Computed values

With PBE+D3, we obtain for cubic gallium(III) phosphide (ε = +2% along [110], all other strain components zero) a softest optical mode frequency at q = 0 (negative if unstable) of 338.4 cm^-1. With SevenNet-l3i5 (machine-learned potential), we obtain for the Hf-Cd compound Hf₂Cd (space group I4/mmm) a softest optical mode frequency at q = 0 (negative if unstable) of 71.46 cm^-1. With PET-MAD-S 1.6 (machine-learned potential), we obtain for AgBeSb (space group P63mc) a softest optical mode frequency at q = 0 (negative if unstable) of 33.40 cm^-1. With DFT-LDA, we obtain for Sn3Ge3Si4 (space group Imm2) a softest optical mode frequency at q = 0 (negative if unstable) of 44.71 cm^-1. With GGA-PBEsol, we obtain for a sheet of TiS2 (on the lattice of TiSe2) a softest optical mode frequency at q = 0 (negative if unstable) of 110.8 cm^-1. With Stillinger-Weber (force field), we obtain for Cd₄HgS₅ (cadmium mercury sulfide) (space group Imm2) a softest optical mode frequency at q = 0 (negative if unstable) of 66.08 cm^-1. Calculations on KCuH3 (space group I4/mcm) (+2.4% uniaxial strain along [110]) with PET-OMat-S+D3(BJ) (machine-learned potential) yield a softest optical mode frequency at q = 0 (negative if unstable) of 96.43 cm^-1. Calculations on Mg₄SeTe₃ (space group P-4m2) (biaxially strained by +1.5% in the (100) plane) with MACE-MPA-0 (machine-learned potential) yield a softest optical mode frequency at q = 0 (negative if unstable) of 43.42 cm^-1. With GGA-PBE, we obtain for the Li-Pt-Au-Ga compound LiPtAuGa (space group F-43m) a softest optical mode frequency at q = 0 (negative if unstable) of 112.6 cm^-1. With MACE-MPA-0 (machine-learned potential), we obtain for Li3Ag (space group Fm-3m) a softest optical mode frequency at q = 0 (negative if unstable) of 150.4 cm^-1. Calculations on AgBiCl₄ (silver bismuth chloride) (space group C2/m) with PET-MAD-S 1.6+D3(BJ) (machine-learned potential) yield a softest optical mode frequency at q = 0 (negative if unstable) of 28.55 cm^-1. With PET-MAD-S 1.6 (machine-learned potential), we obtain for Ge₇Si (space group P3m1) (biaxially strained by +2% in the (0001) plane) a softest optical mode frequency at q = 0 (negative if unstable) of 50.37 cm^-1. With MACE-MPA-0 (machine-learned potential), we obtain for MgCd₂Zn₃O₆ (magnesium cadmium zinc oxide) (space group Cm) a softest optical mode frequency at q = 0 (negative if unstable) of 54.30 cm^-1. Calculations on HfMoC₂ (hafnium molybdenum carbide) (space group P4/mmm) with PET-MAD-S 1.6 (machine-learned potential) yield a softest optical mode frequency at q = 0 (negative if unstable) of 111.1 cm^-1. Calculations on LaBi₃O₈ (lanthanum bismuth oxide) (space group Cm) with MACE-MPA-0 (machine-learned potential) yield a softest optical mode frequency at q = 0 (negative if unstable) of 31.23 cm^-1. With MACE-MPA-0 (machine-learned potential), we obtain for GeTiO₃ (space group R-3) a softest optical mode frequency at q = 0 (negative if unstable) of 79.06 cm^-1. Calculations on PbAsO₃ (space group Fm-3m) with MACE-MPA-0 (machine-learned potential) yield a softest optical mode frequency at q = 0 (negative if unstable) of -167.4 cm^-1. Calculations on Li2AgAl (space group Fm-3m) (on the lattice of Li2AgSn) with RPBE yield a softest optical mode frequency at q = 0 (negative if unstable) of 80.54 cm^-1. Calculations on MgZnO₂ (magnesium zinc oxide) (space group P-3m1) (-2.4% axial strain in the [11-20] direction) with PET-MAD-S 1.6 (machine-learned potential) yield a softest optical mode frequency at q = 0 (negative if unstable) of 83.24 cm^-1. With vdW-DF2, we obtain for HfTe2 (space group P-3m1) a softest optical mode frequency at q = 0 (negative if unstable) of 35.61 cm^-1. With PET-OMAD-S (machine-learned potential), we obtain for GePb2C2 (space group R3m) a softest optical mode frequency at q = 0 (negative if unstable) of 17.73 cm^-1. Calculations on InGaAsSb (space group Pmm2) (-1% axial strain in the [010] direction) with PET-OMat-S (machine-learned potential) yield a softest optical mode frequency at q = 0 (negative if unstable) of 49.49 cm^-1. With GGA-PBEsol, we obtain for InAl₃N₄ (indium aluminum nitride) (space group P3m1) (under 2 GPa) a softest optical mode frequency at q = 0 (negative if unstable) of 92.87 cm^-1 and a relative permittivity εr (electronic contribution, averaged over directions) of 5.342. With GFN1-xTB (tight binding), we obtain for WMoS2Se2 (space group P-6m2) (+3.6% biaxial strain in the (0001) plane) a softest optical mode frequency at q = 0 (negative if unstable) of 20.77 cm^-1.